Simulation summary

compound  space group  theory  maximum local magnetic moment [μ_B]  magnetisation μ0M [T]  energetic preference for ferromagnetism over the lowest-lying alternative ordering [meV per magnetic atom]
orthorhombic CoBrCl  No. 24  r²SCAN+U  2.57  0.00  -23